Crystal  Space group  Functional  Rigidity modulus [GPa]  E [GPa]
(NO)(PF6)  P212121  r2SCAN+rVV10  9  23
manganese indium oxide Mn2InO5  Pbam, No. 55  r2SCAN+U  62  164
intermetallic Tm2Au2In  P4_2/mnm, No. 136  DFT (PBEsol)  38  102
RuSbAs  P2_1/c, No. 14  r2SCAN+rVV10  102  248